Simulation summary

Crystal; Space group; Case; Method; Remark; Result
BeTe (beryllium telluride); #216; +1.6% (111) biaxial strain; HLE17; -; directionally averaged hole effective mass (harmonic mean) 0.361 mₑ
C15H7Cl2N4O2; P21/c; at 1 GPa; r²SCAN+D4; -; directionally averaged hole effective mass (harmonic mean) 0.964 mₑ
C28H14O6; P21/c; at 4 GPa; rVV10; doubtful: the cell isn't fully relaxed; directionally averaged hole effective mass (harmonic mean) 1.803 mₑ
C4H6N4O3S2; #2; -; r²SCAN+D4; -; directionally averaged hole effective mass (harmonic mean) 6.143 mₑ
MnMgSe2; #115; +2% (001) biaxial strain; DFT-HSE06; -; "directionally averaged hole effective mass (harmonic mean) 0.465 mₑ; maximum site-projected spin moment 4.497 Bohr magnetons"
SnZnNa2SSe3; #8; -; DFT-PBEsol; doubtful: the gap is so narrow that the bands may be inverted; directionally averaged hole effective mass (harmonic mean) 0.880 mₑ
AgK7O4; #44; -; r²SCAN+rVV10; doubtful; directionally averaged hole effective mass (harmonic mean) 4.074 mₑ
AuAgK2Rb2Sb2; #6; -; DFT-PBEsol; doubtful; directionally averaged hole effective mass (harmonic mean) 1.464 mₑ
Sc2S2Te; #71; (001)-plane biaxial strain: +3%, cell clamped out of plane; DFT-r2SCAN; -; "directionally averaged hole effective mass (harmonic mean) 0.322 mₑ; energy difference ΔE with respect to the unstrained lattice 20.32 meV/atom; average in-plane stress (tensile positive) 4.144 GPa"
Hf2SnBaO6; #25; -; DFT-r2SCAN; doubtful; directionally averaged hole effective mass (harmonic mean) 2.094 mₑ
C18H14O2S2; #2; P = 1 GPa; r²SCAN+D3(BJ); -; directionally averaged hole effective mass (harmonic mean) 1.462 mₑ
B-Ta2O5; C2/c; -3% uniaxial strain along [100]; DFT-PBEsol; doubtful; directionally averaged hole effective mass (harmonic mean) 3.920 mₑ
Be2MgS3; #9; -; DFT-PBEsol; -; "directionally averaged hole effective mass (harmonic mean) 0.610 mₑ; 50th-percentile optical transition energy 6.942 eV"
YLiCs2I6; #225; ε_[110] = +2%, uniaxial; DFT-PBEsol; doubtful; directionally averaged hole effective mass (harmonic mean) 0.842 mₑ
BiScSb2S3Te3; #6; -; rev-vdW-DF2; -; "directionally averaged hole effective mass (harmonic mean) 0.397 mₑ; 50th-percentile optical transition energy 2.316 eV"
Si2H8N2; P21/c; -; MS-PBEl; doubtful; directionally averaged hole effective mass (harmonic mean) 4.157 mₑ